NiSeBr (C2/m), on the lattice of PdSeBr
functional: HLE16
remark: doubtful: the gap is so narrow that the bands may be inverted
reciprocal of the direction-averaged inverse hole effective mass: 2.475 m_e

ZrV2Se4Te2 (#156), spin-polarized, FM
functional: DFT-LDA
net magnetization: 0.22 μB per atom

NaRuFeP2 (#22), chemically ordered, I-4m2
functional: PBEsol+DMFT
largest long-lived d-shell local moment in the paramagnetic state: 0.391 Bohr magnetons
max. instantaneous d moment: 1.743 Bohr magnetons
quasiparticle mass enhancement 1/Z: 1.365

AgAlGeS4 (I-4)
functional: HSE
theoretical electronic band gap: 3.26 eV